Simulation summary

Compound, Space group, System, Functional, Remark, Result
gallium nitride, -, "Ga vacancy complexed with a Mg dopant on a Ga site, net spin moment: 1 μB for charge +1, 0 μB for charge 0", r2SCAN, the spin is unsure; this method missed its lab check, (+1/0) thermodynamic transition level above the valence band edge 0.60 eV; (+1/0) thermodynamic transition level below the conduction band edge 1.76 eV
GaAl3P4, P-43m, "Ag dopant on a Ga site, ordered phase of the alloy", DD-RSH-CAM, less sure for a partly filled d or f shell, (+1/0) thermodynamic transition level above the valence band edge 0.29 eV; (+1/0) thermodynamic transition level below the conduction band edge 2.17 eV; (0/-1) thermodynamic transition level above the valence band edge 0.82 eV; (0/-1) thermodynamic transition level below the conduction band edge 1.64 eV; (-1/-2) thermodynamic transition level above the valence band edge 1.30 eV; (-1/-2) thermodynamic transition level below the conduction band edge 1.16 eV
indium nitride, -, Li interstitial, DD-RSH-CAM + a hydrogenic model with r2SCAN's band mass, an unsure finite-size correction; a lower state may be missing; this method missed its lab check, (+1/0) thermodynamic transition level above the valence band edge 0.68 eV; (+1/0) thermodynamic transition level below the conduction band edge 0.00 eV
In adsorbed on free-standing monolayer 1T-PtS2, -, -, rev-vdW-DF2, such values missed their lab check, (+1/0) thermodynamic transition level above the valence band edge 1.24 eV; (+1/0) thermodynamic transition level below the conduction band edge 0.52 eV; (+1/0) charge transition level relative to the vacuum level -5.32 eV
cubic lanthanum oxide, Ia-3, "Pd dopant on a La site, Wyckoff 8a site, 6-fold coordinated by O, mean neighbour distance 2.45 Å", HSE06, less sure for a partly filled d or f shell; r2SCAN misplaces the host's 4f levels; a charge may not be stable; the host's gap may be too narrow, (+1/0) thermodynamic transition level above the valence band edge 1.92 eV; (+1/0) thermodynamic transition level below the conduction band edge 3.02 eV; (0/-1) thermodynamic transition level above the valence band edge 1.94 eV; (0/-1) thermodynamic transition level below the conduction band edge 3.01 eV
monoclinic HfO2, P21/c, "S on O's site next to Ti on Hf's site, in its lowest form at each charge", HSE06, its two charges lie on unlike sites or axes; not checked against measurements, (-1/-2) thermodynamic transition level above the valence band edge 5.24 eV; pressure derivative of the (-1/-2) level position above the valence-band maximum -7 meV/GPa; ∂(E_CBM − ε(-1/-2))/∂P 8 meV/GPa
bixbyite indium oxide, -, "In vacancy complexed with a Sn dopant on an In site, 6-fold O-coordinated In site (mean distance 2.18 Å) and 6-fold O-coordinated In site (mean distance 2.19 Å), total magnetic moment 1 μB for q = -1 and 0 μB for q = -2, metastable configuration for q = -2", DD-r2SCAN, one charge is never the lowest (negative U), (-1/-2) thermodynamic transition level above the valence band edge 2.18 eV; (-1/-2) thermodynamic transition level below the conduction band edge 1.34 eV
4H-silicon carbide, P63mc, "C interstitial complexed with a C interstitial, net spin moment: 1 μB for charge +1, 0 μB for charge 0", HISS, this method missed its lab check, (+1/0) thermodynamic transition level above the valence band edge 0.87 eV; (+1/0) thermodynamic transition level below the conduction band edge 2.81 eV
1T-hafnium disulfide, -, Cd dopant on a Hf site, DD-RSH-CAM, not converged with the cell's size; a charge may not be stable, (0/-1) thermodynamic transition level above the valence band edge 0.55 eV; (0/-1) thermodynamic transition level below the conduction band edge 1.51 eV; (-1/-2) thermodynamic transition level above the valence band edge 0.62 eV; (-1/-2) thermodynamic transition level below the conduction band edge 1.45 eV
hafnium silicate, I41/amd, W dopant on a Si site, G0W0 from r2SCAN + r2SCAN relaxation energies, "spin-orbit coupling matters here, and is left out; less sure for a partly filled d or f shell; an unsure finite-size correction; the host's gap may be too narrow; not converged with the cell's size; not checked against measurements", (-3/-4) thermodynamic transition level above the valence band edge 6.69 eV
α-arsenic triselenide, -, "vanadium dopant on an As site, site 4e (3 × Se, mean bond length 2.42 Å)", DD-RSH-CAM, less sure for a partly filled d or f shell; this method missed its lab check, (+1/0) thermodynamic transition level above the valence band edge 0.18 eV; (+1/0) thermodynamic transition level below the conduction band edge 1.98 eV; (0/-1) thermodynamic transition level above the valence band edge 1.07 eV; (0/-1) thermodynamic transition level below the conduction band edge 1.09 eV
InAl3As4, P-43m, "Ta on In's site, an ordered alloy", r2SCAN with HSE06 band edges, "spin-orbit coupling matters here, and is left out; less sure for a partly filled d or f shell", (+2/+1) thermodynamic transition level above the valence band edge 0.52 eV; (+2/+1) thermodynamic transition level below the conduction band edge 1.63 eV; (+1/0) thermodynamic transition level above the valence band edge 0.99 eV; (+1/0) thermodynamic transition level below the conduction band edge 1.16 eV
θ-Al2O3, C2/m, "Ga on Al's site next to N on O's site, in its lowest form at each charge", HSE06, its two charges lie on unlike sites or axes; not checked against measurements, (0/-1) thermodynamic transition level above the valence band edge 2.61 eV; pressure derivative of the (0/-1) level position above the valence-band maximum 7 meV/GPa; ∂(E_CBM − ε(0/-1))/∂P 38 meV/GPa
Al4Sb3As, P-43m, "Fe on Al's site, an ordered alloy", DD-RSH-CAM, "spin-orbit coupling matters here, and is left out; less sure for a partly filled d or f shell; this method missed its lab check", (0/-1) thermodynamic transition level above the valence band edge 0.22 eV; (0/-1) thermodynamic transition level below the conduction band edge 1.25 eV
PZT 50/50, R3m, Mn dopant on a Zr site, HSE06, less sure for a partly filled d or f shell; a charge may not be stable; the host's gap is unsure; this method missed its lab check, (+3/0) thermodynamic transition level above the valence band edge 0.24 eV; (+3/0) thermodynamic transition level below the conduction band edge 3.68 eV
C-type yttrium oxide, -, "Fe dopant on an Y site, ground-state structure at each charge state q", r2SCAN, not checked against measurements, (0/-1) thermodynamic transition level above the valence band edge 2.94 eV; pressure derivative of the (0/-1) level position above the valence-band maximum 42 meV/GPa; ∂(E_CBM − ε(0/-1))/∂P -14 meV/GPa